ScPtGe (#62) was studied in r²SCAN, where its total magnetic moment per atom equals 0.00 μ_B/atom.

Rb3PdP (Cmcm) was studied in r²SCAN+rVV10, where its total magnetic moment per atom equals 0.09 μ_B/atom.

ThBeB (#194) was studied in r²SCAN, where its total magnetic moment per atom equals 0.00 μ_B/atom.

Within r²SCAN, Li2RhSi2 (I4/mmm) is found to have a total magnetic moment per atom of 0.00 μ_B/atom.